Simulation summary

[r2SCAN] amorphous Ga-Zn-O with Ga:Zn = 1:1, O atom (bonded to 3 Ga; 2.97 Å from the defect) at an O vacancy (charge 0; the missing O was bonded to 2 Ga and 1 Zn; nearest metals Ga at 1.5 Å, Ga at 1.7 Å, Ga at 3.5 Å, Ga at 3.6 Å and Zn at 3.6 Å) (remark: not checked against measurements; a learned potential made the glass; includes a lasting rearrangement of the glass; with the core hole its sign may differ): O 1s BE shift (initial state only) vs. mean O BE of the defect-free film = 0.25 eV, initial-state contribution to the O 1s binding energy shift, referenced to the same atom with no defect present = -0.14 eV
[r2SCAN] amorphous In-Ga-O with In:Ga = 2:1, O atom (bonded to 5 In; 2.97 Å from the defect) at interstitial H (charge +1; as a hydroxyl; nearest metals Ga at 2.6 Å, In at 2.7 Å, In at 2.8 Å, In at 2.8 Å and Ga at 3.1 Å) (remark: not checked against measurements; a learned potential made the glass; without the cell's charged background, about 0.2 eV higher per unit of positive charge; with the core hole its sign may differ): O 1s BE shift (initial state only) vs. mean O BE of the defect-free film = 0.23 eV, initial-state contribution to the O 1s binding energy shift, referenced to the same atom with no defect present = 0.09 eV
[r2SCAN] amorphous In-Ga-O with In:Ga = 1:5, O atom (bonded to 3 Ga; 3.22 Å from the defect) at an O vacancy holding two H (charge 0; as two H on metals; the missing O was bonded to 3 Ga; nearest metals Ga at 1.9 Å, Ga at 2.0 Å, Ga at 2.1 Å, Ga at 3.7 Å and Ga at 3.9 Å) (remark: not checked against measurements; a learned potential made the glass; with the core hole its sign may differ): O 1s BE shift (initial state only) vs. mean O BE of the defect-free film = 0.32 eV, initial-state contribution to the O 1s binding energy shift, referenced to the same atom with no defect present = -0.04 eV